Computed values

Within r2SCAN+rVV10, the band of the C-C stretch of CH3 bonded to C (one mode per cell) at the reacting site after the step O-SiMe3* + ZnEt2 → O-ZnEt* + SiMe3Et (earlier: SiMe3(NMe2) binds at O-H and loses NMe2 as HNMe2) on α-cristobalite SiO2(101) with a single-silanol density of 4.9 nm⁻² (1.6 nm² cell) (remark: such values missed their lab check in r2SCAN+rVV10; the product may have lower forms) is found to have a harmonic wavenumber of 1012 cm⁻¹ and a harmonic wavenumber with deuterium substituted for hydrogen of 884 cm⁻¹.